Within HISS, complex of one oxygen vacancy and 2 fluorine atoms near the a-SiO$_2$/a-InGaZnO$_4$ interface (1.2 Å from interface 2 on the amorphous InGaZnO$_4$ side) (remark: one site in one model; shallow levels aren't counted) is found to have a lowest-formation-energy charge state across the whole amorphous InGaZnO$_4$ band gap of 0.00 e.
Within r2SCAN, interstitial H near the a-Al$_2$O$_3$/a-InGaZnO$_4$ interface (4.5 Å inside a-InGaZnO$_4$ from interface 1, coordinated by 1 O (q = +1) or 1 Ga (q = -1)) (remark: one site in one model; shallow levels aren't counted; its depth differs with its charge) is found to have a lowest-formation-energy charge state across the whole amorphous InGaZnO$_4$ band gap of 1 e.